DFT results

Al₂GaInO₆ (Pna2₁, orthorhombic), (010) face by r²SCAN -> surface energy 1.60 J/m^2